First-principles data

HSE06 on r2SCAN geometries gives an O atom (bonded to 3 Ga; 2.99 Å from the defect) at interstitial H (charge +1; as a hydroxyl; nearest metals Ga at 2.4 Å, Ga at 2.5 Å, Ga at 2.7 Å, Ga at 3.1 Å and Ga at 3.3 Å) in glassy Ga$_2$O$_3$ (remark: such values missed their lab check; a learned potential made the glass; includes a lasting rearrangement of the glass) a ¹⁷O quadrupolar coupling constant C_Q of 6.16 MHz.

B2GP-PLYP-D3(BJ)//ωB97X-D3(BJ) gives the gas-phase dissociative ionization e⁻ + PhOMe → C7H7O⁺ (SMILES [CH2]Oc1ccccc1) + H + 2 e⁻ (parent molecule: anisole) (remark: this method's mean absolute error is over its lab check's limit) a thermochemical onset at 0 K of 10.91 eV.

r2SCAN molecular dynamics gives the recoil ejection of S from the surface of monolayer of MoS2, with one top S in 16 missing (kick along the outward normal to the S atom, which has 3 S-Mo bonds to the surface and is outermost, 1.40 nm² cell at 0 K, one trajectory after a recoil of 6.603 eV) a rise in potential energy 8.73 fs into the simulation of 1.40 eV, a rise in potential energy 19.5 fs into the simulation of 3.55 eV, a rise in potential energy 34.84 fs into the simulation of 5.26 eV, a rise in potential energy 54.41 fs into the simulation of 5.73 eV and a rise in potential energy 84.14 fs into the simulation of 6.04 eV.

ωB97X-D3(BJ) gives gaseous NbHI4 a permanent dipole moment of 0.61 D.

r2SCAN+rVV10 gives a loss peak (mostly the O-H stretch of weakly hydrogen-bonded OH bonded to two Al) in the infrared difference spectrum (after less before, reacting groups only, field normal to the surface, 20 cm-1 line width) of the step O-H* + O-HfCl3* → (O)2HfCl2* + HCl (earlier: HfCl4 binds at O-H and loses Cl as HCl) on hydroxylated α-Al2O3(0001), with 15.3 bridging OH per nm² (1.4 nm² cell) (remark: not checked against measurements; the product may have lower forms) an IR int. loss (normalized per cell, height-matched single line) of 140 km/mol.

optB88-vdW//r2SCAN+rVV10 predicts that WF6 adsorbed on a full inhibitor layer of butanethiol (bound by BuSH → C4H9S* + ½ H2; 5.6 per nm²), less one molecule per cell, on bare TiN(100) (1.78 nm² cell) (remark: not checked against measurements; it binds more strongly between the inhibitors; the reference layer relaxed to a lower form) has an adsorption energy for molecular (undissociated) adsorption, negative if favorable of -0.68 eV.

r2SCAN+rVV10//rev-vdW-DF2 predicts that the reaction Zr(N(CH3)2)2(Cp)* → Zr(N(CH3)2)(Cp)* + N(CH3)2* on Si-terminated ZrSi2(021) (axes c < a < b) (remark: the same calculation in rev-vdW-DF2 missed its lab check; the barrier may be far too high, as the path may not begin at the reactant's lowest pose) has an energy barrier for the surface reaction from the adsorbed initial state of 0.22 eV.

r²SCAN predicts that an O atom (bonded to 4 Zn; 3.03 Å from the defect) at interstitial H (charge -1; as H on metal; nearest metals Zn at 1.7 Å, Zn at 1.7 Å, In at 2.8 Å, Ga at 3.0 Å and Zn at 3.4 Å) in amorphous indium gallium zinc oxide with an atomic ratio of In:Ga:Zn = 1:1:4 (remark: such values missed their lab check; a learned potential made the glass; usually not the lowest form at this charge) has a ¹⁷O quadrupolar coupling constant C_Q of 3.68 MHz and an electric field gradient asymmetry parameter of 0.79.